Calculated properties

When an extra F atom in amorphous Ta75Si25 (in one cell, at the highest saddle of the easiest endless path, with nearby atoms Ta 2.10, Ta 2.11, Ta 2.47 Å away, without zero-point energy) is calculated with DFT (r2SCAN) (remark: not checked against measurements; for H in metallic glasses such barriers are mostly above the measured ones; a learned potential made the glass), the activation energy for permeation per atom relative to F2 gas is -0.85 eV and the diffusion activation energy is 1.58 eV.
We ran DFT (r2SCAN) on O on Se's site next to P on Se's site in 2H-WSe2 [P63/mmc] (2H polytype, at the measured lattice, charge -1, C3v symmetry, local vibrational mode: the highest of 5) and found that its proportion of the vibrational mode's kinetic energy localised on the oxygen of the defect is 0.89, its proportion of the vibrational mode's kinetic energy localised on the phosphorus of the defect is 0.07 and its vibration angle of the defect's O atom with respect to the c-axis is 1 °.
We ran r²SCAN+rVV10 on rescaled rev-vdW-DF2 geometries on Cl migration toward the surface in the Si/Ti-terminated C54-TiSi2(131) slab (axes a < b < c, 1.4 Cl atoms/nm², from its most stable site 2.15 to 4.3 Å deep to that on the surface) (remark: not checked against measurements; a host atom moved far off its site; metastable, as a structure with a displaced host atom lies over 1 eV lower; the saddle leads to a state with a displaced host atom; not the effective barrier, as the route passes a lower minimum that would trap the atom) and found that its energy of the saddle point relative to the starting site, without zero-point energy is 0.10 eV.
We ran r²SCAN+rVV10 on HCl/a-Al2O3 (coverage 14.4 nm⁻², clean starting surface) (lateral cell area of 1.11 nm²) (remark: a rebuilt layer, which a real surface needn't reach; from a provisional projection; one patch of a glass that a learned potential made) and found that its ⟨ICOHP⟩ of intact O–Al back bonds before modification (lifted surface O bearing 1 added H) is -6.34 eV and its mean post-modification ICOHP of the unbroken back bonds to aluminum for a lifted surface oxygen atom bonded to 1 of the added hydrogen atoms is -5.22 eV.
When Au on Si's site next to interstitial Li in diamond cubic Si [Fd-3m] (charge +1, spin 3/2, about C3v symmetry) is calculated with DD-PBE0 on HSE06 geometries (remark: the ground state is unsure), the net unpaired spin on all gold atoms combined is 0.42 electrons, the net unpaired spin on all lithium atoms combined is 0.07 electrons and the net unpaired spin on all silicon atoms combined is 2.51 electrons.
We ran r²SCAN on r²SCAN+rVV10 geometries on one CH4 molecule in non-crystalline GeS2 (diffusion bottleneck in a single cell, its center 2.28 Å from the closest atom of the guest-free glass, closest contact d(H–S) = 2.67 Å) (remark: not checked against measurements; a learned potential made the glass; what the saddle joins is unconfirmed; the barrier is only a lower bound for its path; one of the path's saddles is unconfirmed, so the barrier may be too low) and found that its overall permeation barrier along the optimal minimum-energy path (MEP) through the glass, referenced to the isolated gas species is 1.03 eV and its bottleneck energy of the easiest diffusion path through the glass, relative to the most stable site is 1.07 eV.
We ran CCSD(T)//ωB97X-D3(BJ) on the gas-phase dissociative ionization e⁻ + MoCpCl(CO) → MoCp(CO)⁺ + Cl + 2 e⁻ (remark: not checked against measurements; some of this molecule's thresholds have a large triples correction) and found that its thermochemical reaction threshold ΔE(0 K) is 10.96 eV.
We ran r²SCAN-D4/SMD//B3LYP-D4 on the Si-N cleavage reaction in silicon nitride wet etching by aqueous OH⁻ (model cluster SiF3-NHSi(NH2)3) (3 extra explicit H2O, [etchant] = 1 M, associative pathway) (remark: this method missed its lab check; in ωB97M-V/SMD it lies below a neighboring minimum, so is no barrier from that side) and found that its TS3 free energy referenced to the free reactants (H transfer, 25 °C) is -32.4 kJ/mol.
When a surface Hf atom (bonded to 4 O and 2 F, and to O of the adsorbate; 1.0 Å below the adsorbate-free surface's top heavy atom) beside intact adsorbed iPrOH on fluorinated monoclinic HfO2(001), with 7.6 bridging F per nm² (coverage 0.95 per nm²) is calculated with r²SCAN+rVV10 (remark: one of several forms of this termination; the surface is metastable, as it has a lower form), the shortest Hf–O bond length is 1.94 Å, the longest Hf–O bond length is 2.27 Å, the shortest Hf–F bond length is 2.10 Å, the longest Hf–F bond length is 2.17 Å and the Hf–O bond length to the adsorbate is 2.23 Å.
We ran PBEsol on rescaled r²SCAN geometries on cleavage on the (101) plane of BaTiO3 [P4mm] (tetragonal perovskite structure, cut between atomic planes 0.05 Å apart, with O outermost on both sides) (remark: not checked against measurements; in r2SCAN the structure is unstable, or nearly so, even before it's strained; may depend on the slab's thickness) and found that its relaxed work of separation W_sep in the 1×1 surface cell (both surfaces combined) is 2.49 J m-2 and its rigid decohesion energy (sum over both surfaces, no relaxation) is 3.86 J m-2.
When the reaction N(g) → N(surface) on Al(100) + 0.8 N/nm² (adsorbed on the bare surface) (lateral cell area of 1.27 nm²) is calculated with r²SCAN+rVV10 (remark: this method missed its lab check; a rebuilt layer, which a real surface needn't reach), the integral reaction energy at this coverage, averaged from zero coverage is -5.99 eV.
When SiHCl2 adsorbed on Ru/Si-terminated CsCl-type RuSi(110) precovered with 16.5 Ru per nm² (0.97 nm² cell) is calculated with optB88-vdW//rev-vdW-DF2 (remark: the same calculation in rev-vdW-DF2 missed its lab check on clean surfaces; the surface itself rearranges; the program warned about an electronic state; an adsorbed state may be short-lived), the formation energy referenced to gas-phase HCl, SiH4 and H2 is -3.77 eV and the change in adsorption energy relative to the clean surface (positive = weaker binding) is -0.71 eV.
We ran HSE06 on r²SCAN geometries on an O atom (bonded to 1 In, 1 Ga and 2 Zn; 2.75 Å from the defect) at an O vacancy holding one H (charge -1; as H on metal; the missing O was bonded to 2 In and 2 Zn; nearest metals Zn at 1.9 Å, In at 2.1 Å, Zn at 2.7 Å, In at 3.0 Å and Ga at 3.2 Å) in amorphous InGaZnO_x (In/Ga/Zn molar ratio 1/1/2) (remark: such values missed their lab check; a learned potential made the glass; metals trap two of the electrons, and in HSE06 such forms are almost never as stable as charge +1) and found that its ¹⁷O C_Q is -1.28 MHz.
We ran DFT (r2SCAN) on a freestanding 2.96 nm thick membrane with (111) surface orientation, made of Ta [Im-3m] (decomposed using atomic-sphere projections, conduction along [10-1] at 300 K, film of 31 atomic planes) (remark: magnetic here, unlike the bulk, perhaps spuriously; functionals differ widely on its moments) and found that its ballistic conductance projected onto layer 13 from the top, normalized to the total is 3.7 %, its ballistic conductance projected onto layer 14 from the top, normalized to the total is 3.6 %, its ballistic conductance projected onto layer 15 from the top, normalized to the total is 3.6 % and its ballistic conductance projected onto layer 16 from the top, normalized to the total is 3.8 %.
We ran r²SCAN + Kubo-Greenwood on PBEsol geometries on random substitution of aluminum by ruthenium in Ru2Al3 [I4/mmm] (defect site fraction 12.0/100 overall, 20% on Al sites, FM initial guess, static ions, mean over x, y and z) (remark: some moments ended antiparallel, which may not be the lowest order; a cell changed shape, which a film might not allow; this functional tends to overestimate metals' moments) and found that its ρ_0↑ (↑ = spin parallel to the starting moments) is 570 μΩ cm and its ρ_0↓ (↓ = spin antiparallel to the starting moments) is 560 μΩ cm.
We ran transition-state theory with Eckart tunneling on r²SCAN-D4//ωB97X-D3(BJ) on the gas-phase conversion of MoO2Br2 to MoO2(CH3CH2O)Br via protonolysis by CH3CH2OH with release of HBr (remark: the same calculation in ωB97M-V missed its lab check on rates) and found that its log₁₀ of the rate coefficient in cm³ molecule⁻¹ s⁻¹ at 100 °C in the high-pressure limit is -17.3, its log₁₀ of the rate coefficient in cm³ molecule⁻¹ s⁻¹ at 200 °C in the high-pressure limit is -16.9, its log₁₀ of the rate coefficient in cm³ molecule⁻¹ s⁻¹ at 300 °C in the high-pressure limit is -16.5 and its log₁₀ of the rate coefficient in cm³ molecule⁻¹ s⁻¹ at 400 °C in the high-pressure limit is -16.3.
We ran r²SCAN+rVV10 on O3 on 1 ML fcc-site H preadsorbed on Co(0001) (molecular adsorption, coverage 1.19 nm⁻²) (remark: at best metastable, as a reacted form is lower in r2SCAN+rVV10) and found that its total Bader charge summed over the adsorbate atoms, net of nuclear charge is -0.80 e, its adsorbate-induced work-function shift, Δφ is 0.45 eV and its adsorbate spin magnetic moment from Hirshfeld partitioning (absolute value) is 0.55 μB.
When an O atom (bonded to 1 In and 2 Ga at 1.86 to 2.17 Å) in amorphous InGaZnO_x (In/Ga/Zn molar ratio 2/3/1) (defect-free, melt-quenched sample 6) is calculated with DFT (r2SCAN) (remark: such values missed their lab check; a learned potential made the glass; the sign means little, as η is near 1), the ¹⁷O C_Q is 5.70 MHz and the η (EFG) is 0.90.
When an O atom (bonded to 2 In and 1 Ga at 1.93 to 2.15 Å) in non-crystalline In-Ga oxide of metal composition In:Ga = 2:1 (defect-free, melt-quenched sample 8) is calculated with DFT (r2SCAN) (remark: such values missed their lab check; a learned potential made the glass), the ¹⁷O C_Q is 3.77 MHz and the η (EFG) is 0.58.
We ran PBEsol ΔSCF on r²SCAN geometries on the tin–lithium complex (Sn_Ga–Li_Ga) in beta-Ga2O3 [C2/m] (charge -1, on the Ga site with 6 O at 1.94 to 2.07 Å, atom: O with 1 Ga at 1.80 Å, 1 Sn at 1.97 Å and 1 Li at 2.07 Å, 2.0 Å from the defect) (remark: such values missed their lab check) and found that its O 1s XPS chemical shift vs. the equivalent site in the defect-free crystal is -0.77 eV and its O 1s core-level binding energy shift relative to the average over O sites in the perfect crystal is -0.99 eV.
We ran harmonic transition-state theory on rev-vdW-DF2 on the reaction Ir(EtCp)(chd)* → Ir(chd)* + (EtCp)* on Ir(111) precovered with 3.7 NH per nm² (1.61 nm² cell, chd: 1,3-cyclohexadiene) (remark: this method missed its lab check on clean surfaces' barriers; the layer has a lower arrangement that the search missed; the search may have missed a lower arrangement of the layer; any barrier to entering the layer is left out; DFT didn't follow the whole path; the saddle is mainly another motion than the bond's breaking; may be too fast, as any rise to the separated fragments isn't counted) and found that its log10 of the reactive sticking coefficient at 300 °C, neglecting site blocking by the layer is -6.8.
We ran LAK on r²SCAN geometries on an In atom (neighbours O at 2.10, 2.15, 2.26 and 2.49 Å; H at 2.44 Å; nearest metal Zn at 2.72 Å; 2.27 Å from the defect) with the most spin in its sphere at an O vacancy holding one H (charge 0; as H on metal; the missing O was bonded to 1 In, 1 Ga and 1 Zn; nearest metals Ga at 1.7 Å, Zn at 2.2 Å, In at 2.3 Å, Ga at 2.8 Å and Ga at 3.3 Å) in amorphous InGaZnO4 with a low mass density of 5.53 g cm⁻³ (remark: not checked against measurements; a learned potential made the glass; it may ionize in a larger cell; the isotropic part lacks core polarization; this form is never the stable one in HSE06) and found that its isotropic hyperfine constant A_iso of ¹¹⁵In is 7401 MHz, its ¹¹⁵In hyperfine interaction along the principal axis of weakest coupling is 7336 MHz, its intermediate-magnitude principal value of the ¹¹⁵In hyperfine tensor is 7338 MHz and its strongest principal hyperfine coupling to the indium-115 nucleus is 7529 MHz.
We ran DD-RSH-CAM on Si on F's site in orthorhombic YF3 [Pnma] (on the 4c site with 3 Y + 8 F neighbours at a mean 2.63 Å) (remark: this charge state isn't settled) and found that its distance between Si and its nearest neighbor F in the +5 charge state is 1.64 Å, its silicon displacement from the lattice site in the +5 charge state is 1.85 Å, its distance between Si and its nearest neighbor F in the +3 charge state is 1.72 Å, its silicon displacement from the lattice site in the +3 charge state is 1.53 Å, its distance between Si and its nearest neighbor F in the +1 charge state is 1.79 Å and its silicon displacement from the lattice site in the +1 charge state is 0.92 Å.
When a Zr atom (in C8H25N4Zr; bonded to 4 N, and to O of the surface) of reacted Zr(NMe2)4 (turned into C8H25N4Zr (with H from the slab, on O)) on (OH + H)/Si0.5Ge0.5(100) (Si–OH and Ge–H on each dimer, alternate sides of the row) (at a coverage of 0.82/nm²) is calculated with PBEsol ΔSCF on r²SCAN+rVV10 geometries (remark: its lab check passed, but had no case like this; one random arrangement of the alloy; its calibration, in a metal, may not carry over; other products may be lower; less sure, as electrons probably drifted into a level that the hole pulls down; less sure for a transition metal in a compound), the E_B(Zr 3d5/2) (adsorbate-free surface E_vac = 0, calibrated to one experimental line) is 184.58 eV.